Calculated properties

Q: What does transition-state theory on rev-vdW-DF2//r2SCAN+rVV10 give for the reaction MoO2Cl2 → MoOCl2* + O* at a full inhibitor layer of 3-hexyne (bound by hexyne → C6H9* + ½ H2; 3.3 per nm²) on clean molybdenum (110) surface (1.54 nm² surface unit cell, gas-phase pressure of 10 Pa) (remark: not checked against measurements; from a constrained structure, not a true saddle; other bonds change too; the adsorbed precursor is ionized, so this holds only at about one per cell; the top may be a constrained point on the way into the layer; with estimated vibrations)?
A: The log10 of the net rate per site in s⁻¹ at 250 °C, ignoring competing reactions is -6.7, the log10 of the net rate per site in s⁻¹ at 400 °C, ignoring competing reactions is -5.4 and the log10 of the net rate per site in s⁻¹ at 550 °C, ignoring competing reactions is -4.5.

Task: estimate the transition-state theory with Eckart tunneling on ωB97M-V//ωB97X-D3(BJ) result for the gas-phase reaction HfCp2Cl2 + B(OH)(OSiH3)2 → Hf(OB(OSiH3)2)CpCl2 + CpH (second reactant: a molecular model of boron's hydroxyl; surface modeled: silica) (remark: not checked against measurements; part of the path wasn't followed, so the barrier may be higher).
Answer: log10 of the per-collision reaction probability at 100 °C in the high-pressure limit -16.5, log10 of the per-collision reaction probability at 200 °C in the high-pressure limit -14.6, log10 of the per-collision reaction probability at 300 °C in the high-pressure limit -13.2 and log10 of the per-collision reaction probability at 400 °C in the high-pressure limit -12.3

Q: What does transition-state theory on RPBE//r2SCAN+rVV10 give for the reaction O-H* + O-GaMe2* → (O)2GaMe* + CH4 (later ligand exchange; following O-H* + GaMe3 → O-GaMe2* + CH4; the grafted Ga is bonded to one O and one OH of the surface) on OH-terminated α-Al2O3(0001) with a bridging-OH coverage of 15.3 per nm² (cell cross-section 1.37 nm² parallel to the surface) (remark: r2SCAN+rVV10 missed its lab check on barriers)?
A: The lg(k/s⁻¹) at 100 °C is -1.9, the lg(k/s⁻¹) at 200 °C is 1.3, the lg(k/s⁻¹) at 300 °C is 3.4 and the lg(k/s⁻¹) at 400 °C is 4.9.

Task: estimate the PBEsol (partly with r2SCAN force constants) + T-matrix and Boltzmann transport result for Li_Si in 4H-SiC (4H phase, k-type Si position, uncharged defect, 3 unpaired e⁻, mean over all directions) (remark: the same calculation in r2SCAN missed its lab check; leaves out scattering by the defect's spin or reorientation; the change in the bonds probably reaches beyond the atoms calculated; from a small supercell, whose images affect the defect strongly).
Answer: kL (300 K, defect conc. 1e17 cm⁻³) 424 W/m·K, κph (T = 300 K, n_def = 1 × 10¹⁸ cm⁻³) 414 W/m·K, κph (T = 300 K, n_def = 1 × 10¹⁹ cm⁻³) 345 W/m·K and 300 K lattice thermal conductivity at a defect density of 1E20 cm-3 178 W/m·K

Q: What does r2SCAN give for an O atom (bonded to 1 In and 3 Zn; 2.85 Å from the defect) at an O vacancy holding one H (charge +1; as H on metal; the missing O was bonded to 1 In and 3 Zn; nearest metals Zn at 1.9 Å, Zn at 2.0 Å, Zn at 2.2 Å, In at 2.4 Å and Zn at 3.0 Å) in amorphous In-Zn-O with In:Zn = 1:1 (remark: such values missed their lab check; a learned potential made the glass; the sign means little, as η is near 1)?
A: The ¹⁷O quadrupolar coupling constant C_Q is 1.98 MHz and the quadrupolar asymmetry parameter ηQ is 0.90.

Task: estimate the r2SCAN on r2SCAN+rVV10 geometries result for a surface O atom (bonded to H and Si, and to Al of the adsorbate; donating an H bond to O; 0.1 Å below the adsorbate-free surface's top heavy atom) beside intact adsorbed AlCl3 on a-SiO2 functionalized with OH at 4.1 groups/nm² (adsorbate coverage of 0.69 per nm²) (remark: one small patch, and a learned potential made the glass; the surface is metastable, as it has a lower form).
Answer: Bader effective charge of oxygen in the ground state -1.57 e and final-state partial charge on O from Bader analysis, including the charge of the core hole -0.91 e

Task: estimate the RPBE//rev-vdW-DF2 result for Mo/N-terminated β-Mo2N(001) with adsorbed MoO2(NH)Cl (remark: the same calculation in rev-vdW-DF2 missed its lab check; the program warned about an electronic state).
Answer: formation energy w.r.t. Mo(s) + HCl(g) + NH3(g) + H2O(g) + H2(g) -2.95 eV

Task: estimate the ωB97M-V/SMD//B3LYP-D4 with no outer waters result for the ligand-exchange equilibrium [Si(H2SiO4)(OH)3]⁻ + H4SiO4 ⇌ [Si(H2SiO4)(H3SiO4)(OH)2]⁻ + H2O in water (ligand, in any protonation state: silicate) (remark: not checked against measurements, and ωB97M-V/SMD's mean absolute error on binding constants is 8.1 log units).
Answer: decimal logarithm of the equilibrium constant K at 25 °C 4.4 and standard Gibbs free energy change for the reaction at 25 °C -24.8 kJ/mol

Task: estimate the r2SCAN+rVV10 on rescaled r2SCAN geometries result for interstitial O in Ir (space group Fm-3m) (most stable site, O next to 4 Ir, O taken from H2O with release of H2) (remark: the same calculation in r2SCAN missed its lab check on heats of solution).
Answer: solution energy E_sol excluding zero-point energy 4.68 eV and zero-point-corrected dissolution energy (zero-point term from r²SCAN) 4.51 eV

Q: What does r2SCAN give for the oxygen monovacancy in the near-interface region of HfO2/SiO2 on (001) Si0.75Ge0.25 under Si-matched in-plane strain (0.3 Å into the Si0.75Ge0.25 from interface 1, the upper (001) face of Si0.75Ge0.25 against SiO2, total charge 0, reaction: Si-Si + NH3 → Si-NH2 + H-Si) (remark: one path at one site in one model; not checked against measurements)?
A: The forward activation energy is 3.75 eV, the reverse activation energy is 1.35 eV and the ΔE_rxn is 2.40 eV.

Task: estimate the r2SCAN ΔSCF result for an O atom (neighbours Ga at 1.82 Å (which has 4 O), Zn at 1.99 Å (5 O), In at 2.08 Å (6 O); 3.38 Å from the defect) at an O vacancy (charge 0; the missing O was bonded to 1 In and 2 Ga; nearest metals Ga at 1.5 Å, In at 1.7 Å, Ga at 2.9 Å, In at 3.0 Å and Zn at 3.2 Å) in a-InGaZnO (In:Ga:Zn = 4:2:3) (remark: not checked against measurements; a learned potential made the glass).
Answer: O 1s XPS binding energy shift vs. the mean over O atoms in the defect-free film -0.22 eV

Task: estimate the LAK on r2SCAN geometries result for an In atom (bonded to 6 O at 2.11 to 2.39 Å) in amorphous InGaZnO4 generated with a cooling rate of 3 K/ps (pristine structure from quench run 7) (remark: such values missed their lab check, which had only other elements; a learned potential made the glass).
Answer: ¹¹⁵In NMR quadrupolar coupling parameter C_Q 243 MHz

Q: What does a collision-limit estimate on ωB97M-V//PBE0-D3(BJ) give for the gas-phase reaction Zr(NHtBu)(NMe2)3 → Zr(NMe2)3 + NHtBu (remark: not checked against measurements)?
A: The common logarithm of an upper bound on the high-pressure-limit rate constant in s⁻¹ at 200 °C is -24.6, the common logarithm of an upper bound on the high-pressure-limit rate constant in s⁻¹ at 300 °C is -16.8 and the common logarithm of an upper bound on the high-pressure-limit rate constant in s⁻¹ at 400 °C is -11.4.

Q: What does rev-vdW-DF2 give for an ordered monolayer of the thiol C6H6S (R-SH → RS* + ½ H2, R = phenyl) on bare Ta(110) substrate (surface density 4.35 molecules per nm², 2 in each cell) (remark: this kind of calculation missed its lab check; such tilts were far too large)?
A: The mean tilt angle θ of the tails relative to the surface normal is 7.5 degrees.

Q: What does ωB97M-V/C-PCM//B3LYP-D4 with no outer waters and a literature proton hydration energy give for the aqueous equilibrium [Co(C2HO4)(H2O)5]⁺ ⇌ [Co(C2O4)(H2O)4] + H2O + H⁺ (ligand, in any protonation state: oxalate) (remark: the same calculation in ωB97M-V/SMD missed its lab check)?
A: The −log Ka at 25 °C is -2.1.

Task: estimate the BEEF-vdW on rev-vdW-DF2 geometries result for an ordered monolayer of the phosphonic acid C12H27O3P (R-PO(OH)2 → RPO3* + H2, R = dodecyl) on bare Co(0001) substrate (remark: this kind of calculation missed its lab check).
Answer: grafting density σ with minimum energy per molecule (σ = 3.17, 3.81 or 4.76) 4.76 molecules/nm²

Q: What does RPBE//rev-vdW-DF2 give for the reaction C2H5* → CH3* + CH2* on Ni-terminated δ-Ni2Si(100) (axes b < a < c)?
A: The forward activation barrier from the adsorbed reactant is 1.01 eV.

Q: What does rev-vdW-DF2 give for the reaction CH3C(O)CHCCH2* → CH3CCHCCH2* + O* on Si-terminated PtSi(011) (axes b < a < c)?
A: The d(C–O) at the transition state for the bond being cleaved is 2.14 angstrom, the modulus of the imaginary harmonic frequency of the transition structure on a rigid slab is 243 cm^-1, the net charge on the adsorbate at the saddle point (Bader partitioning) is -2.23 e and the ZPE correction to the forward barrier is -0.09 eV.

Task: estimate the optB88-vdW//rev-vdW-DF2 result for HBr on Al-terminated Al3Ti(110) (remark: the same calculation in rev-vdW-DF2 missed its lab check).
Answer: adsorption energy E_ads (negative = bound) -0.31 eV

Task: estimate the HSE06 on r2SCAN+rVV10 geometries result for a freestanding (010)-oriented monoclinic ZrO2 (P21/c) thin film with a thickness of 8 cation layers (no adsorbates) (remark: this method missed its lab check; the k-mesh can miss a band edge).
Answer: ionisation energy from the bulk band edge (mean of both faces) 8.81 eV

Q: What does HSE06-D3(BJ)//r2SCAN+rVV10 give for the reaction N-H* + SiH2Cl2 → N-SiH2Cl* + HCl (first ligand exchange) on Si(100) (2×1) dimer surface, one NH2 and one H per dimer, NH2 on the same-side atom of successive dimers (cell cross-section 1.18 nm² parallel to the surface) (remark: r2SCAN+rVV10 missed its lab check on barriers; a barrierless path may exist; a lower path may exist; the saddle covers only part of the step)?
A: The activation barrier from an intermediate is 0.24 eV, the ΔETS with reactants at infinite separation as reference is -0.30 eV and the overall activation energy, largest rise from any state to a later one, with desorption included is 0.55 eV.

Task: estimate the r2SCAN result for Cr_Si in beta-Si3N4 (lowest-energy configuration for each charge state) (remark: the supercell may bias an open shell's anisotropy; not checked against measurements).
Answer: lowest eigenvalue of the elastic dipole tensor in charge state -2, with the Fermi level at the VBM (positive for lattice expansion) 12.7 eV, P2 (principal elastic dipole components ordered P1 ≤ P2 ≤ P3, positive = expansive), q = -2, EF = E_VBM 20.7 eV and largest principal elastic dipole component, q = -2, Fermi level referenced to and set at the VBM (positive sign for lattice dilation) 20.8 eV

Q: What does transition-state theory with Eckart tunneling on ωB97M-V//ωB97X-D3(BJ) give for the gas-phase reaction MoH2Cp2 + SiF(OSiH3)3 → MoHCp2F + SiH(OSiH3)3 (second reactant: a molecular model of a fluoride; surface modeled: silica) (remark: not checked against measurements)?
A: The log10 of the per-collision reaction probability at 100 °C in the high-pressure limit is -32.0, the log10 of the per-collision reaction probability at 200 °C in the high-pressure limit is -26.7, the log10 of the per-collision reaction probability at 300 °C in the high-pressure limit is -23.3 and the log10 of the per-collision reaction probability at 400 °C in the high-pressure limit is -20.8.

Task: estimate the CCSD(T)//ωB97X-D3(BJ) result for dissociative ionization of gaseous YI2(OH) into YI(OH) + I⁺ + 2 e⁻ by electron impact (remark: not checked against measurements; includes a large, rough spin-orbit shift).
Answer: thermodynamic threshold energy at 0 K 14.14 eV

Q: What does r2SCAN+rVV10 give for monoclinic ZrO2, space group P21/c, doped with barium (3.12% of cation sites) and containing 1.56% compensating oxygen vacancies (lattice-matched to the polar phase's (111) plane under +2% biaxial strain, own minimum-energy orientation, cation disorder from a single Zr31BaO63 SQS)?
A: The effective coordination number of Ba is 6.3, the average length of bonds to Ba is 2.585 angstrom, the effective coordination number of Zr is 6.6, the average length of bonds to Zr is 2.138 angstrom, the effective coordination number of O is 3.3 and the average length of bonds to O is 2.136 angstrom.

Q: What does PBE0-D3(BJ)//ωB97X-D3(BJ) give for the gas-phase dissociation GaCl3(py) → GaCl3 + pyridine (py: pyridine) (remark: not checked against measurements)?
A: The dissociation energy at 0 K is 1.48 eV.

Q: What does DD-r2SCAN give for N_i in beta-Ga2O3 (space group C2/m) (lowest-energy configuration for each charge state) (remark: not checked against measurements)?
A: The charge-state +1 relaxation volume, Fermi level pinned to the valence band edge is 11.1 Å3 and the relaxation volume in charge state +1 with the Fermi level at the conduction band minimum is 18.3 Å3.

Q: What does r2SCAN-D4//ωB97X-D3(BJ) give for the gas-phase ion-pair formation e⁻ + WF5(OSiMe3) → WF4(OSiMe3)⁺ + F⁻ + e⁻ (remark: not checked against measurements)?
A: The thermodynamic threshold energy at 0 K is 9.11 eV.

Task: estimate the r2SCAN+rVV10 on rescaled rev-vdW-DF2 geometries result for one Si atom filling a monovacancy 3.7 Å beneath the Rh(100) surface (remark: the same calculation in rev-vdW-DF2 missed its lab check on pure metals).
Answer: substitution energy of Si for Rh relative to bulk Si and bulk Rh -1.19 eV

Task: estimate the HSE06 on r2SCAN geometries result for a Zn atom (neighbours O at 1.85 and 2.00 Å; nearest metal Ga at 2.71 Å; 2.17 Å from the defect) with the most spin in its sphere at an O vacancy (charge +1; the missing O was bonded to 2 Ga and 1 Zn; nearest metals Ga at 1.9 Å, Zn at 2.2 Å, Ga at 2.9 Å, Ga at 3.0 Å and Ga at 3.6 Å) in amorphous Ga-Zn oxide (Ga:Zn = 1:1) (remark: a learned potential made the glass; this form is never the stable one in HSE06).
Answer: s-projected atomic spin population (PAW sphere) 0.086 electrons, l = 1 projected spin population in the atom's PAW augmentation sphere 0.068 electrons and d-projected spin population within the atomic PAW sphere 0.002 electrons

Q: What does r2SCAN give for a Ga atom (bonded to 4 O; 2.67 Å from the defect) at an O vacancy holding two H (charge 0; as two H on metals; the missing O was bonded to 2 Ga and 1 Zn; nearest metals Ga at 1.9 Å, Ga at 2.0 Å, Zn at 2.2 Å, Ga at 3.1 Å and Ga at 3.2 Å) in a-InGaZnO (In:Ga:Zn = 1:3:2) (remark: such values missed their lab check; a learned potential made the glass)?
A: The gallium-71 quadrupolar coupling C_Q is 17.5 MHz and the quadrupolar asymmetry parameter ηQ is 0.67.

Q: What does B2GP-PLYP-D3(BJ)//ωB97X-D3(BJ) give for the electron-induced ion-pair dissociation of gaseous ZrCl3(OSiH3) into the ZrCl3⁻ anion and a rearranged SiH3O⁺ cation (remark: not checked against measurements; a ground state's spin is unsure; spin-contaminated)?
A: The thermodynamic threshold energy at 0 K is 10.66 eV.